Simulation summary

| crystal | symmetry | system | method | remark | result |
|---|---|---|---|---|---|
| BaNiO₃ | No. 186 | Ta substitutional on Ba, 1 out of 6 | TASK | - | total spin moment per cell 2.982 Bohr magnetons; largest atomic spin magnetic moment 0.896 Bohr magnetons |
| Sr2ZnNSb | P21/m | In substituting for Zn, 1 in 8 | BLYP | doubtful: it includes the strain energy of another functional's geometry | substitution energy E$_{sub}$ 1.35 eV |